Simulation summary

* loss of one ligand from Rh(acac)2* to give Rh(acac)* + acac* on Rh(100), acac: acetylacetonate: rev-vdW-DF2 (remark: DFT didn't follow the whole path) TS Rh···O distance (bond cleavage) 2.35 angstrom, magnitude of the TS imaginary frequency with the slab atoms held fixed 48 cm^-1, q_Bader(ads) at the TS -0.59 e, zero-point energy correction to the forward activation energy -0.04 eV